Computed values

At the HISS level, a hydrogen–nitrogen defect pair (H_i–N_O) in monoclinic hafnia (O sublattice position coordinated by 3 Hf atoms, mean separation 2.08 Å, total spin magnetization 1 μB (charge state +1), 0 μB (charge state 0)) (remark: one charge is never the lowest (negative U); such values missed their lab check) shows a luminescence band width at 0 K for capture of an electron by the defect with charge +1 of 0.60 eV.